Simulation summary

Crystal	Space group	Case	Method	Result	experiment
YSc₄Ni₅	P4/mmm	-	MACE-MPA-0 (machine-learned potential)	wavenumber of the lowest-lying optical phonon at the Brillouin zone centre (negative if imaginary) 49.38 cm-1	-
Au₂InBi	P4/mmm	-	DFT-PBEsol	wavenumber of the lowest-lying optical phonon at the Brillouin zone centre (negative if imaginary) 20.75 cm-1	-
21H-SiC	P3m1	+3% biaxial strain in the (0001) plane, other dimensions held	DFT-r2SCAN	wavenumber of the lowest-lying optical phonon at the Brillouin zone centre (negative if imaginary) 45.73 cm-1; orientationally averaged electronic relative permittivity εr,∞ 6.772; orientationally averaged refractive index in the long-wavelength limit 2.602; refractive index difference ne − no -0.015	unstrained SiC (phase not stated): electronic permittivity 6.7 (table mostly at 300 K), size of the birefringence 0.043 (single crystal, at 589 nm); unstrained SiC (wurtzite, P63mc): refractive index 2.648 (at 589.5 nm)
Sr₈Ir₄CoCu₃	R3m	-	SevenNet-0 (machine-learned potential)	wavenumber of the lowest-lying optical phonon at the Brillouin zone centre (negative if imaginary) 48.52 cm-1	-
SrAu₂	P6/mmm	-	DFT-PBEsol	wavenumber of the lowest-lying optical phonon at the Brillouin zone centre (negative if imaginary) 51.66 cm-1	-
CaYPTe	R3m	-	DFT (LDA)	wavenumber of the lowest-lying optical phonon at the Brillouin zone centre (negative if imaginary) 118.2 cm-1	-
RbFeO₆I	P312	-	MACE-MPA-0 (machine-learned potential)	wavenumber of the lowest-lying optical phonon at the Brillouin zone centre (negative if imaginary) 49.44 cm-1	-
HfFe₄Cu	F4̄3m	-	PET-OMat-S (machine-learned potential)	wavenumber of the lowest-lying optical phonon at the Brillouin zone centre (negative if imaginary) 138.1 cm-1	-
cubic K₂TeCl₆	-	fixed Rb₂TeCl₆ cell	DFT-PBEsol	wavenumber of the lowest-lying optical phonon at the Brillouin zone centre (negative if imaginary) -43.66 cm-1; orientationally averaged electronic relative permittivity εr,∞ 3.340; orientationally averaged refractive index in the long-wavelength limit 1.827; refractive index difference ne − no 0.000	-
Zn₄HgS₄Te	Cm	-	MACE-MPA-0 (machine-learned potential)	wavenumber of the lowest-lying optical phonon at the Brillouin zone centre (negative if imaginary) 33.61 cm-1	-
GePBr	P63mc	at 2 GPa	r2SCAN+D3(BJ)	wavenumber of the lowest-lying optical phonon at the Brillouin zone centre (negative if imaginary) -74.14 cm-1	-
AlNbRu₂Co₂	Imm2	-	PET-OMat-S (machine-learned potential)	wavenumber of the lowest-lying optical phonon at the Brillouin zone centre (negative if imaginary) -70.72 cm-1	-
Mo₂B	P3̄1m	-	DFT-PBEsol	wavenumber of the lowest-lying optical phonon at the Brillouin zone centre (negative if imaginary) 148.3 cm-1	-
LaYScAlO₆	R3	ε_biax = -0.8% in the (0001) plane	DFT-PBEsol	wavenumber of the lowest-lying optical phonon at the Brillouin zone centre (negative if imaginary) 113.7 cm-1; orientationally averaged electronic relative permittivity εr,∞ 4.714; orientationally averaged refractive index in the long-wavelength limit 2.171; refractive index difference ne − no -0.090	-
La₄PTe₂Se	P2/m	-	MACE-MPA-0 (machine-learned potential)	wavenumber of the lowest-lying optical phonon at the Brillouin zone centre (negative if imaginary) 61.29 cm-1	-
LaGa2	P6/mmm	-	DFT-PBEsol	wavenumber of the lowest-lying optical phonon at the Brillouin zone centre (negative if imaginary) 49.82 cm-1	-
Cd₇S₂Se₂Te₃	R3̄m	-	MACE-MPA-0 (machine-learned potential)	wavenumber of the lowest-lying optical phonon at the Brillouin zone centre (negative if imaginary) -43.01 cm-1	-
B₃AlP₄	Amm2	-	PET-OMat-S (machine-learned potential)	wavenumber of the lowest-lying optical phonon at the Brillouin zone centre (negative if imaginary) 123.5 cm-1	-
Mg5AgIn	P4/mmm	-	MACE-MPA-0 (machine-learned potential)	wavenumber of the lowest-lying optical phonon at the Brillouin zone centre (negative if imaginary) 76.15 cm-1	-
Ta₂MoO₈	Cmm2	-	DFT-PBEsol	wavenumber of the lowest-lying optical phonon at the Brillouin zone centre (negative if imaginary) -300.7 cm-1; lowest photon energy hν with α ≥ 10 μm⁻¹ 2.470 eV; optical extinction coefficient at a wavelength of 589 nm 0.067; refractive index at 193 nm 1.583	-
YLuSi₂	Amm2	-	DFT-PBEsol	wavenumber of the lowest-lying optical phonon at the Brillouin zone centre (negative if imaginary) 130.7 cm-1	-
KLiWO₄	I4̄	-	PET-OMAD-S (machine-learned potential)	wavenumber of the lowest-lying optical phonon at the Brillouin zone centre (negative if imaginary) 71.68 cm-1	-
Mn₄FeRu₃Ni₄In₄	P4̄3m	-	MACE-MPA-0 (machine-learned potential)	wavenumber of the lowest-lying optical phonon at the Brillouin zone centre (negative if imaginary) 55.23 cm-1	-
ScNbO₄	Cmmm	uniaxial [100] strain of -1.6%	DFT-PBEsol	wavenumber of the lowest-lying optical phonon at the Brillouin zone centre (negative if imaginary) -137.4 cm-1; orientationally averaged electronic relative permittivity εr,∞ 5.815; orientationally averaged refractive index in the long-wavelength limit 2.411	-
C₁₀H₁₂N₂O₈S₂	P1̄	at p = 1 GPa	r2SCAN+D3(BJ)	wavenumber of the lowest-lying optical phonon at the Brillouin zone centre (negative if imaginary) 61.23 cm-1	-
Zr₃VGa₂C₂	P3̄m1	-	PET-OMat-S (machine-learned potential)	wavenumber of the lowest-lying optical phonon at the Brillouin zone centre (negative if imaginary) 39.96 cm-1	-
Lu₄NO₃	Pm3̄m	-	DFT-PBEsol	wavenumber of the lowest-lying optical phonon at the Brillouin zone centre (negative if imaginary) 120.2 cm-1	-
Mo₂RhAl	P4/mmm	-	DFT-HSE06	wavenumber of the lowest-lying optical phonon at the Brillouin zone centre (negative if imaginary) 130.0 cm-1	-
LaNi₁₂B₆	R3̄m	-	DFT-PBEsol	wavenumber of the lowest-lying optical phonon at the Brillouin zone centre (negative if imaginary) 109.6 cm-1	-
SiH₃Br	Cmc2₁	-	r2SCAN+D3(BJ)	wavenumber of the lowest-lying optical phonon at the Brillouin zone centre (negative if imaginary) 41.08 cm-1	-
MnFe₂Ni	P4/mmm	-	MEAM (force field)	wavenumber of the lowest-lying optical phonon at the Brillouin zone centre (negative if imaginary) 126.8 cm-1	-
MgCo2Zn3Si2	P3m1	-	PET-OMat-S (machine-learned potential)	wavenumber of the lowest-lying optical phonon at the Brillouin zone centre (negative if imaginary) 111.1 cm-1	-